Calculated properties

Y₂ScMgN [P4/mmm]
functional: r²SCAN
reflectance (450 nm): 46 %
reflectance (550 nm): 45 %
reflectance (633 nm): 43 %
reflectance (650 nm): 43 %

(NH₄)₂Cd₃(SO₄)₃(OH)₂·2H₂O [Cmc2₁]
functional: r2SCAN+rVV10 shifted to the HSE06 gap
refractive index at long wavelengths: 1.62
electronic permittivity: 2.62
refractive index at 589 nm: 1.63
birefringence at long wavelengths: 0.010
birefringence at 589 nm: 0.011
Abbe number: 69